First-principles data

- hydroxylated α-cristobalite SiO2(101) (single silanols, 4.9 OH/nm²), band of the N-C stretch of CH2 bonded to C and N (mixed with the C-C stretch of CH3 bonded to C; the lower in wavenumber of 2 such; one mode per cell) at the reacting site after the step O-H* + Hf(NEtMe)4 → O-Hf(NEtMe)3* + HNEtMe, A_cell = 1.6 nm²: r2SCAN+rVV10 (remark: such values missed their lab check in r2SCAN+rVV10; the product may have lower forms) harmonic wavenumber 866 cm-1
- (0001) surface of β-Si3N4 bearing 6.0 NH2 and 6.0 NH per square nanometer, band of the N-H stretch of hydrogen-bonded NH bonded to two Si (the lower in wavenumber of 2 such; one mode per cell) at the reacting site after the step N-H* + SiCl4 → N-SiCl3* + HCl, A_cell = 1.5 nm²: DFT-PBEsol (remark: such values missed their lab check in r2SCAN+rVV10; the product may have lower forms) harmonic wavenumber 2698 cm-1
- bare Ru(0001) surface, band of the rock of CH3 bonded to N (mixed with the Ta-N stretch of N bonded to two C, Ru and Ta; the 4th highest in wavenumber of 4 such; one mode per cell) at the reacting site after the step Ta(NMe2)5 → Ta(NMe2)4* + NMe2*, A_cell = 1.0 nm²: rev-vdW-DF2 (remark: such values missed their lab check in r2SCAN+rVV10; the product may have lower forms) harmonic wavenumber 530 cm-1
- bare Mo(110) surface, band of the rock of CH3 bonded to Al (mixed with the Al-C stretch of CH3 bonded to Al; the higher in wavenumber of 2 such; one mode per cell) at the reacting site after the step AlMe2(OiPr) → AlMe(OiPr)* + Me*, A_cell = 1.1 nm²: DFT-PBEsol (remark: such values missed their lab check in r2SCAN+rVV10; the product may have lower forms) harmonic wavenumber 644 cm-1
- otherwise Cl-covered Si(001)-2×1, band of the symmetric Si-Cl stretch of Cl bonded to Si (mixed with the Si-Si stretch of SiH bonded to two Cl and Si; one mode per cell) at the reacting site after the step SiHCl3(g) → SiHCl2* + Cl* (at the two atoms of one dimer (bare Si and bare Si)), 2.4 nm² cell: r2SCAN+rVV10 (remark: the product may have lower forms) harmonic wavenumber 549 cm-1, harmonic wavenumber with D in place of H 527 cm-1
- zinc-blende ZnS [F-43m], vacancy of S next to interstitial H, charge -1, C2v symmetry, local vibrational mode: the 3rd highest of 3, a bend or wag of H across its bonds to Zn and Zn: HSE06 at r2SCAN's lattice (remark: the cell may be too small) harmonic wavenumber (64-site cell, one k-point) 572 cm-1
- ordered Hf0.5Zr0.5O2 [Pc], C_{O}–Ti_{Hf} pair, polar orthorhombic phase, Hf and Zr in alternate (001) planes, charge -2, at a 4-fold site of O, C1 symmetry, local vibrational mode: the only one, mainly a stretch of Ti-C: HSE06 at r2SCAN's lattice (remark: its lab check passed, but had no case like this) harmonic wavenumber 898 cm-1
- amorphous InGaZnO4 surface carrying 6.9 × 10¹⁴ OH/cm², band of the Zr-O stretch of O bonded to two Zn and Zr (one mode per cell) at the reacting site before the step O-ZrCl3* + H2O → O-ZrCl2(OH)* + HCl (earlier: ZrCl4 binds at O-H and loses Cl as HCl), A_cell = 1.2 nm²: rev-vdW-DF2 (remark: such values missed their lab check in r2SCAN+rVV10; one small patch, and a learned potential made the glass; other bonds also changed, which the equation doesn't show) harmonic wavenumber 673 cm-1
- ZnTe, P_{Te}–H_{i} pair, charge 0, C3v symmetry, local vibrational mode: the highest of 7 found about its light atoms, mainly a stretch of P-H: DFT-r2SCAN (remark: the defect has a further local mode, which wasn't calculated) harmonic wavenumber 2230 cm-1, harmonic wavenumber (64-site cell, one k-point) 2249 cm-1, harmonic wavenumber (D in place of the defect's H) 1600 cm-1
- A-type La2O3, Hf_{La}–Si_{La} pair, charge +2, at a 4-fold site of O, C1 but nearly Cs symmetry, local vibrational mode: the 2nd highest of 4 found about its light atoms: PBEsol at r2SCAN's lattice (remark: its lab check passed, but had no case like this) harmonic wavenumber 809 cm-1
- hydroxylated α-Al2O3(0001), with 15.3 bridging OH per nm², band of the O-H stretch of weakly hydrogen-bonded OH bonded to two Al (the higher in wavenumber of 2 such; 2 modes per cell) at the reacting site after the step Ru(chd)(CO)3 → Ru(chd)(CO)2* + CO (chd = 1,3-cyclohexadiene), 1.4 nm² cell: r2SCAN+rVV10 (remark: such values missed their lab check in r2SCAN+rVV10; the product may have lower forms) harmonic wavenumber (intensity-weighted mean) 3861 cm-1, harmonic wavenumber with D in place of H 2810 cm-1
- bare Ir(111) surface, band of the antisymmetric C-H stretch of CH3 bonded to Ir (2 modes per cell) at the reacting site after the step Pt(MeCp)Me3 → Pt(MeCp)Me2* + Me*, A_cell = 1.0 nm²: DFT-PBEsol (remark: such values missed their lab check in r2SCAN+rVV10; other bonds also changed, which the equation doesn't show; the product may have lower forms) harmonic wavenumber (intensity-weighted mean) 3021 cm-1
- GaN(10-10), with one OH on each top Ga and one H on each top N, band of the Ga-O stretch of OH bonded to Ga (mixed with the antisymmetric Ga-N stretch of NH bonded to three Ga; 6 modes per cell), 1.0 nm² cell: rev-vdW-DF2 harmonic wavenumber (intensity-weighted mean) 616 cm-1
- zircon (ZrSiO4), V_{O}–H_{i} pair, charge -3, C1 symmetry, local vibrational mode: the highest of 3, mainly a stretch of Zr-H: PBEsol at r2SCAN's lattice harmonic wavenumber 1591 cm-1
- ZnSe, N_{Se}–V_{Se} pair, charge +1, Cs symmetry, local vibrational mode: the highest of 4, mainly a stretch of Zn-N: PBEsol at r2SCAN's lattice (remark: the structure may be metastable in r2SCAN) harmonic wavenumber (64-site cell, one k-point) 595 cm-1
- bare Cu(111) surface, band of the skeletal bend at C bonded to Mo and O (mixed with the skeletal bend at Mo bonded to five C and four Cu; the highest in wavenumber of 3 such; 3 modes per cell) at the reacting site after the step Mo(CO)6 → Mo(CO)5* + CO*, A_cell = 0.9 nm²: DFT-PBEsol (remark: such values missed their lab check in r2SCAN+rVV10; the product may have lower forms) harmonic wavenumber (intensity-weighted mean) 574 cm-1
- bare monoclinic HfO2 (-111) slab, band of the antisymmetric C-H stretch of CH3 bonded to N (the 2nd highest in wavenumber of 3 such; 2 modes per cell) at the reacting site after the step SiMe2(NMe2)2 → SiMe2(NMe2)* + NMe2*, A_cell = 1.3 nm²: r2SCAN+rVV10 (remark: such values missed their lab check in r2SCAN+rVV10; the product may have lower forms) harmonic wavenumber (intensity-weighted mean) 3051 cm-1, anharmonic wavenumber (Morse estimate) 2918 cm-1, harmonic wavenumber with D in place of H 2254 cm-1
- cubic Y2O3, N_{O}–V_{Y} pair, charge +1, C1 symmetry, local vibrational mode: the highest of 3 found about its light atoms: HSE06 at r2SCAN's lattice (remark: its lab check passed, but had no case like this; the defect has a further local mode, which wasn't calculated) harmonic wavenumber 1126 cm-1
- bare Rh(111), band of the rock of CH3 bonded to In (the highest in wavenumber of 3 such; one mode per cell) at the reacting site after the step InMe3 → InMe2* + Me*, 1.0 nm² cell: r2SCAN+rVV10 (remark: such values missed their lab check in r2SCAN+rVV10; the product may have lower forms) harmonic wavenumber 708 cm-1, harmonic wavenumber with D in place of H 536 cm-1
- cubic BAs, C_{As}, charge -1, Td symmetry, local vibrational mode: the highest of 4, 3-fold degenerate: DFT-r2SCAN (remark: may lie within the host's longitudinal optical band) harmonic wavenumber 751 cm-1, harmonic wavenumber (64-site cell, one k-point) 729 cm-1
- zinc blende Si0.5Ge0.5, B_{Ge}–O_{i} pair, an ordered alloy, charge -1, Cs symmetry, local vibrational mode: the 4th highest of 11: DFT-r2SCAN harmonic wavenumber 588 cm-1, harmonic wavenumber (¹⁰B in place of ¹¹B at the defect's B) 611 cm-1, harmonic wavenumber (³⁰Si in place of ²⁸Si at a Si 2.11 Å from the defect's B) 586 cm-1